Computed values

r²SCAN+SOC gives sodium on the calcium site (11-fold site) in rhombohedral Ca2Pd3Sn2 [R3m, No. 160] (12.5% Na) a DOS near EF (about ±0.4 eV) of 0.488 states/eV per atom.

SOGGA gives a neutral Pd vacancy (next to 12 Pd) in MoPd4 [R-3m] (35-atom cell, Pd-rich) (remark: doubtful: it includes the strain energy of another functional's geometry) a defect formation energy of 1.9 eV.

PBEsol gives phosphorus on the sulfur site (site 1 of 2) in monoclinic Ag2HgSnS3Se [Cm, No. 8] (1 in 12) (remark: doubtful) a net magnetic moment of the simulation cell (spin only) of 0.300 μ_B and a maximum site-projected spin moment of 0.062 μ_B.

SevenNet-l3i5 (machine-learned potential) predicts that Y3IrO [Cmcm] has a cell volume per atom of 20 Å3/atom.

r2SCAN predicts that the (001) surface plane of orthorhombic BaY3Ru [Pmma, No. 51] (6.6 Å film) has a specific surface energy of 0.6 J m-2.

HSE06 gives a 2D form of monoclinic CaSn2Br6 [C2/m, No. 12] (2 layers) a calculated direct band gap of 3.366 eV.

PBEsol gives the (010) surface plane of monoclinic InAu2SnBi [C2/m, No. 12] (4.4 Å film) a mean NN distance of 2.748 angstrom, a film thickness measured between the outermost atomic centers of 5.695 angstrom and a shortest interatomic distance of 2.716 angstrom.

PBEsol gives V substituting for Nb (site 1 of 3) in Ta5Nb3C2N2 [P3m1] (1 in 12) a ΔE_sub of 0.3 eV.